Calculated properties

DFT-PBEsol gives Li7N2F (space group R3m) an energy of formation of -0.85 eV per atom.

r2SCAN+rVV10 predicts that Cu(IO3)2 (space group P21) (remark: the magnetic order is undecided) has a largest atomic moment of 0.70 μB, a magnetisation of 0.09 T and a lead of parallel spins over the best other order of 0.0 meV per magnetic atom.